First-principles data

r2SCAN gives CdZnTe2 (space group P-4m2) a thermal expansion contribution to the band gap temperature coefficient at 300 K of -0.07 meV/K, a lattice expansion contribution to the zero-point renormalization of the band gap of -12 meV and a thermal expansion contribution to the band gap renormalization at 300 K (including zero-point expansion) of -23 meV. r2SCAN predicts that half-Heusler ScNiSb (space group F-43m) has a thermal expansion contribution to the band gap temperature coefficient at 300 K of -0.01 meV/K, a lattice expansion contribution to the zero-point renormalization of the band gap of -2 meV and a thermal expansion contribution to the band gap renormalization at 300 K (including zero-point expansion) of -5 meV. r2SCAN gives rhombohedral Mg2InNbO6 (space group R3) a thermal expansion contribution to the band gap temperature coefficient at 300 K of -0.05 meV/K, a lattice expansion contribution to the zero-point renormalization of the band gap of -19 meV and a thermal expansion contribution to the band gap renormalization at 300 K (including zero-point expansion) of -26 meV. r2SCAN gives monoclinic ordered Mg0.125Zn0.875O (space group Cm) a thermal expansion contribution to the band gap temperature coefficient at 300 K of -0.02 meV/K, a lattice expansion contribution to the zero-point renormalization of the band gap of -14 meV and a thermal expansion contribution to the band gap renormalization at 300 K (including zero-point expansion) of -16 meV.